La₃Si₅ (Cmcm, #63); DFT-r2SCAN; number of electrons in occupied 5d states per La atom 2.3; occupied La 5d band centre relative to E_F -2.74 eV; number of electrons in occupied 4f states per La atom 0.2; occupied La 4f band centre relative to E_F -1.75 eV; number of electrons in occupied 3p states per Si atom 2.7; occupied Si 3p band centre relative to E_F -3.50 eV
FeNi₅Sb (P4/mmm, #123); DFT-r2SCAN; number of electrons in occupied 5p states per Sb atom 3.6; occupied Sb 5p band centre relative to E_F -4.33 eV
La₂ScPt₄Sn₃ (P-4m2, #115); DFT-r2SCAN; number of electrons in occupied 5d states per La atom 2.1; occupied La 5d band centre relative to E_F -2.33 eV; number of electrons in occupied 4f states per La atom 0.2; occupied La 4f band centre relative to E_F -1.93 eV; number of electrons in occupied 3d states per Sc atom 1.7; occupied Sc 3d band centre relative to E_F -2.42 eV
Ti2RhGe2 (C2/m); DFT-r2SCAN; number of electrons in occupied 3d states per Ti atom 2.9; occupied Ti 3d band centre relative to E_F -1.83 eV; number of electrons in occupied 4d states per Rh atom 8.4; occupied Rh 4d band centre relative to E_F -3.28 eV; number of electrons in occupied 4s states per Ge atom 1.3; occupied Ge 4s band centre relative to E_F -9.56 eV